Simulation summary

According to r2SCAN+rVV10, the (120) facet of Cu3AsS4 (space group Pmn21, orthorhombic) has a surface energy γ of 0.45 J/m^2. According to r2SCAN meta-GGA, the (111) facet of half-Heusler MgPtSb has a surface energy γ of 0.90 J/m^2. At the r2SCAN meta-GGA level, the (010) facet of LiZn3InS5 (space group P1, triclinic) (remark: may be polar) shows a surface energy γ of 0.66 J/m^2. At the r2SCAN meta-GGA level, the (10-11) facet of CuZnRhO3 (space group R3m, rhombohedral) (remark: may be polar) shows a surface energy γ of 1.35 J/m^2. At the r2SCAN meta-GGA level, the (02-21) facet of Ti3Co4Ga (space group R-3m, rhombohedral) shows a surface energy γ of 2.69 J/m^2. At the r2SCAN meta-GGA level, the (110) surface of Sr2YNbO6 (space group P21/c) shows a surface energy γ of 1.16 J/m^2. At the r2SCAN meta-GGA level, the (001) facet of Ta3Co2Pd2 (space group I4/mmm, tetragonal) shows a surface energy γ of 1.92 J/m^2. According to r2SCAN meta-GGA, the (111) facet of Ti2OsIr2Ge2 (space group F-43m, cubic) (remark: may be polar) has a surface energy γ of 1.95 J/m^2. At the r2SCAN meta-GGA level, the (331) facet of LiPd2Al (space group Fm-3m, cubic) shows a surface energy γ of 1.37 J/m^2. According to r2SCAN meta-GGA, the (01-12) facet of Cu5O3 (space group P-3m1, trigonal) has a surface energy γ of 0.41 J/m^2. According to r2SCAN meta-GGA, the (041) surface of Tm3Ru2Ge3 (space group Cmcm) has a surface energy γ of 1.33 J/m^2. According to r2SCAN meta-GGA, the (010) facet of MnZrN2 (space group Pnma, orthorhombic) has a surface energy γ of 1.01 J/m^2. According to r2SCAN meta-GGA, the (0001) facet of Th2O2S (space group P-3m1, trigonal) has a surface energy γ of 0.98 J/m^2. According to r2SCAN+rVV10, the (210) facet of Ba3SnO5 (space group P4/mmm, tetragonal) has a surface energy γ of 1.07 J/m^2. According to r2SCAN meta-GGA, the (001) facet of Sr2SnGeO6 (space group I4/m, tetragonal) has a surface energy γ of 1.27 J/m^2. At the r2SCAN meta-GGA level, the (213) facet of CaGa3Si (space group I4mm, tetragonal) shows a surface energy γ of 0.65 J/m^2. At the r2SCAN meta-GGA level, the (201) facet of CaPbCu6Al8O24 (space group Pm-3, cubic) (remark: may be polar) shows a surface energy γ of 1.68 J/m^2. At the r2SCAN meta-GGA level, the (112) facet of AcPd2As2 (space group I4/mmm, tetragonal) shows a surface energy γ of 0.81 J/m^2. According to r2SCAN+rVV10, the (001) facet of La2Th (space group Immm, orthorhombic) has a surface energy γ of 1.02 J/m^2. At the r2SCAN meta-GGA level, the (11-20) surface of SrSi4O9 (space group P-6c2) shows a surface energy γ of 1.59 J/m^2. According to DFT-LDA, the (131) facet of LaNiSi2 (space group Cmcm, orthorhombic) (without spin polarization) has a surface energy γ of 1.47 J/m^2. According to r2SCAN meta-GGA, the (3-2-12) surface of Rh3Zn4 (space group R-3) has a surface energy γ of 1.76 J/m^2. At the r2SCAN+rVV10 level, the (110) surface of Na2PSe2S (space group C2/m) shows a surface energy γ of 0.25 J/m^2. At the r2SCAN+rVV10 level, the (10-14) facet of rhombohedral BiAlO3 shows a surface energy γ of 1.51 J/m^2.